Calculated properties

1. Sc4SiAsS2 (P2/m), neutral As-on-S antisite (site 2 of 2), 32-atom cell: DFT-PBEsol density of states within about 0.4 eV of the Fermi level 0.268 states/eV per atom
2. PtPd3Cu3 (R-3), (10-11) surface, 11.0 Å film: hybrid DFT (HSE06) density of states within about 0.2 eV of the Fermi level 0.497 states/eV per atom
3. CaN3Ti2(100) surface (Immm, no. 71), 9.9 Å thick: DFT (LDA) density of states within about 0.2 eV of the Fermi level 0.426 states/eV per atom
4. Fe3Ta2Ti (P4/mmm, no. 123), neutral titanium vacancy defect, 24-atom cell, μi = μi(pure element): DFT (r2SCAN) (remark: doubtful) formation energy 4.30 eV